DFT results

Compound  Space group  Case  Method  Remark  Net magnetic moment [μB per atom]  lab value
PuF3  P63/mmc  +0.8% uniaxial strain along [11-20]  HSE06  -  1.25  -
Ni3In  P63/mmc  -  AM05  -  0.13  -
LaMnGe  P4/nmm  -2% [001] uniaxial strain  r2SCAN  doubtful: it relaxed to a cell whose proportions differ from the given one's by over 8%  1.28  -
Mn2Co3In  P-3m1  -  LDA  -  1.34  -
MnGe2  I4/mcm  -  r2SCAN  -  0.72  -
Y3CoZn2  P4/mmm  -  MS-B86bl  -  0.10  -
CeHI2  R3m  -  mTASK  -  0.25  -
NiCrF5  C2/c  -  HSEsol  -  0.71  -
BaSrFe2O6  P4/mmm  moments aligned ↑↑↓  PBEsol  doubtful  0.21  -
ZrFe5B2  Immm  spins ferromagnetic  HSE06  -  1.49  -
ScMnGe  P4/nmm  -  r2SCAN  -  1.25  -
C10H14FeN4O12  P-1  at 2 GPa  LDA  -  0.10  -
MnIr4Al5  P4/mmm  -  PBEsol  -  0.13  -
Ta5Mn4Co  P4/mmm  -  HSE06  -  0.19  -
VPt2S6  R-3  ferromagnetic (0001) planes stacked antiferromagnetically  rVV10  -  0.00  -
Ir3WO8  Immm  -  HSE06  -  0.08  -
OsS2Br12  C2/m  -  LDA  -  0.13  -
RuCoCuAl  P4mm  applied [001]–[110] shear of +3%  PBEsol  -  0.40  -
VSeS  Pm  -  r2SCAN+D3(BJ)  -  0.33  -
MnZnS2  P3m1  magnetic ordering: ferromagnetic  SCAN  -  1.25  -
MnCo4Te6  R-3  -2% biaxial strain in the (0001) plane  r2SCAN  not the ground state  0.66  -
Pt7Ni  Fm-3m  ferromagnetic (111) planes stacked antiferromagnetically  BEEF-vdW  -  0.00  -
Nb3VAs4Te4  C2  at 8 GPa  HSE06  -  0.20  -
CoNi2Cu3Al6  Pm  +1.5% (001) biaxial strain  PBEsol  -  0.01  -
VFeCoPt  Pmmm  -  WC  doubtful  0.44  -
Fe6AlSi  P4/mmm  -  LAK  -  1.90  Fe3Al0.5Si0.5 (alloy, Fm-3m): saturation moment per atom = 1.18 μB (spontaneous magnetisation at 300 K, vibrating sample magnetometer)
Ba3NiO4  R-3c  -  GAM  -  0.25  -
C12H12F4CuN2  P-1  -  r2SCAN+D3(BJ)-ATM  -  0.03  -
ReFe2Si3  Cmmm  -  r2SCAN  -  0.74  -
Ir3Co4  Immm  at 9 GPa  BEEF-vdW  -  0.69  -
Ta4RuCo7  P2/m  +2.4% (001) biaxial strain  r2SCAN  -  0.95  -
TaRuCoNi  Pmmm  -  HSE06  -  0.40  -